Computed values

## oxygen on Ca(111) at +5% strain
PET-MAD (a learned potential) results
O adsorption energy at 1/4 ML: -6.92 eV
O adsorption energy from 1/4 to 1/2 ML: -6.54 eV
O adsorption energy from 1/2 to 1 ML: -6.19 eV
upright O vibration at 1/4 ML: 255 cm⁻¹

## chemisorbed O on 1 ML Re/Pt(111) strained by +3%
PET-MAD (a learned potential) results
O adsorption energy at 1/4 ML: -5.12 eV
O adsorption energy from 1/4 to 1/2 ML: -4.81 eV
O adsorption energy from 1/2 to 1 ML: -3.85 eV
upright O vibration at 1/4 ML: 482 cm⁻¹

## oxygen on a monolayer of Re on Ru on Pt(111) at +1.5% strain
r2SCAN (VASP) results
O adsorption energy at 1/4 ML: -3.82 eV
O adsorption energy from 1/4 to 1/2 ML: -3.73 eV

## oxygen on Ru(0001) at -2% strain
BEEF-vdW (VASP) results
O adsorption energy at 1/4 ML: -2.62 eV
O adsorption energy from 1/4 to 1/2 ML: -2.05 eV
O adsorption energy from 1/2 to 1 ML: -1.37 eV
change in work function at 1/4 ML: 0.39 eV
upright O vibration at 1/4 ML: 487 cm⁻¹

## oxygen on a monolayer of Zr on Ti on Zr(0001)
PET-MAD (a learned potential) results
O adsorption energy at 1/4 ML: -7.16 eV
O adsorption energy from 1/4 to 1/2 ML: -6.84 eV
O adsorption energy from 1/2 to 1 ML: -6.56 eV
upright O vibration at 1/4 ML: 464 cm⁻¹

## oxygen on a monolayer of Fe on Ni(111) at +3% strain
PET-MAD (a learned potential) results
O adsorption energy at 1/4 ML: -4.79 eV
O adsorption energy from 1/4 to 1/2 ML: -4.20 eV
O adsorption energy from 1/2 to 1 ML: -3.20 eV
upright O vibration at 1/4 ML: 534 cm⁻¹

## oxygen on a monolayer of Al on V(110) at -2.5% strain
PET-MAD (a learned potential) results
O adsorption energy at 1/4 ML: -4.82 eV
O adsorption energy from 1/4 to 1/2 ML: -4.81 eV
O adsorption energy from 1/2 to 1 ML: -5.31 eV
upright O vibration at 1/4 ML: 425 cm⁻¹

## O/Au(111) at +1.5% strain
the mean of r2SCAN and BEEF-vdW results
O adsorption energy at 1/4 ML: -0.18 eV
O adsorption energy from 1/4 to 1/2 ML: 0.522 eV
O adsorption energy from 1/2 to 1 ML: 1.66 eV
change in work function at 1/4 ML: 0.64 eV
upright O vibration at 1/4 ML: 353 cm⁻¹
energy of swapping the top two layers under oxygen: 0.00 eV/atom

## oxygen on Al_ML/Re(0001)
HSE06 (our DFT code) results
O adsorption energy at 1/4 ML: -4.52 eV
O adsorption energy from 1/4 to 1/2 ML: -4.17 eV
O adsorption energy from 1/2 to 1 ML: -4.78 eV
change in work function at 1/4 ML: 0.52 eV

## O/Hf(0001) at +2.4% strain
the mean of r2SCAN and BEEF-vdW results
O adsorption energy at 1/4 ML: -6.30 eV
O adsorption energy from 1/4 to 1/2 ML: -6.14 eV
O adsorption energy from 1/2 to 1 ML: -5.41 eV
change in work function at 1/4 ML: -0.29 eV
upright O vibration at 1/4 ML: 426 cm⁻¹
energy of swapping the top two layers under oxygen: 0.00 eV/atom

## oxygen on the (111) face of rhodium
HSE06 (VASP) results
O adsorption energy at 1/4 ML: -1.64 eV
O adsorption energy from 1/4 to 1/2 ML: -1.43 eV
change in work function at 1/4 ML: 1.08 eV

## O/Ni(111) at -2.5% strain
HSE06 (VASP) results
O adsorption energy at 1/4 ML: -1.41 eV
O adsorption energy from 1/4 to 1/2 ML: -1.06 eV
O adsorption energy from 1/2 to 1 ML: 1.51 eV
change in work function at 1/4 ML: 2.07 eV